{"formula": "CaSnS3", "sg": "R3m", "xc": "DFT (PBE)", "hole mass (harmonic mean over directions) [m_e]": 1.014}
{"formula": "ScIn2GaO6", "sg": "P-6m2", "xc": "DFT (PBE)", "remark": "doubtful", "hole mass (harmonic mean over directions) [m_e]": 1.761}
{"formula": "Mg2ZnO3", "sg": "P-3m1, No. 164", "case": "[1-100] axis strained uniaxially by +0.8%", "xc": "DFT (PBE)", "hole mass (harmonic mean over directions) [m_e]": 1.165, "energy relative to the unstrained cell [meV/atom]": 0.422, "uniaxial stress, positive in tension [GPa]": 1.909}
{"formula": "high quartz (SiO2)", "case": "under +1.2% shear between [0001] and [11-20]", "xc": "DFT (PBEsol)", "remark": "doubtful", "hole mass (harmonic mean over directions) [m_e]": 2.401}
{"formula": "InAlSe3", "sg": "Cm", "xc": "optB88-vdW", "remark": "doubtful", "hole mass (harmonic mean over directions) [m_e]": 0.577}
{"formula": "ZrC", "sg": "P6_3mc, No. 186", "case": "-3% (0001) biaxial strain, out-of-plane dimension fixed", "xc": "DFT (PBEsol)", "hole mass (harmonic mean over directions) [m_e]": 1.003, "energy relative to the unstrained cell [meV/atom]": 35.61, "mean in-plane stress, positive in tension [GPa]": -12.48}
{"formula": "GaB2N3", "sg": "Cmcm, No. 63", "case": "with the lattice vectors of AlB2N3", "xc": "rev-vdW-DF2", "hole mass (harmonic mean over directions) [m_e]": 0.832}
{"formula": "ordered Ga0.5Al0.5As0.875Sb0.125", "sg": "Pm, No. 6", "case": "[001] axis strained uniaxially by -3%", "xc": "DFT (PBEsol)", "hole mass (harmonic mean over directions) [m_e]": 0.145, "energy relative to the unstrained cell [meV/atom]": 8.079, "uniaxial stress, positive in tension [GPa]": -3.598}